Calculated properties

When Mg on Hf's site in HfB2 (space group P6/mmm) (rich limits set by the pure elements or spontaneous vacancies, ignoring other compounds) is calculated with r²SCAN (remark: not checked against measurements; may not be converged with the cell's size), the solution energy of Mg under Hf-rich conditions, relative to bulk Mg is 2.56 eV and the solution energy of Mg under B-rich conditions, relative to bulk Mg is -0.65 eV.